Computed values

| crystal | symmetry | case | method | average distance from Hf to its 16 nearest neighbors [Å] |
|---|---|---|---|---|
| HfZrTi2Ir2 | Pmma | 2 + 2 superlattice | r²SCAN | 3.128 |
| ordered Hf0.5Ti0.5Cr2 | Pmma | periodic 2/2 multilayer | r²SCAN | 2.922 |